Computed values

Tl<sub>2</sub>MnCl<sub>4</sub> (thallium manganese chloride) (space group P2<sub>1</sub>/m)
functional: HSE06 hybrid DFT
calculated band gap: 4.35 eV

SnGe<sub>4</sub>Te<sub>4</sub>S (space group R3m)
functional: HSE06 hybrid DFT
calculated band gap: 0.74 eV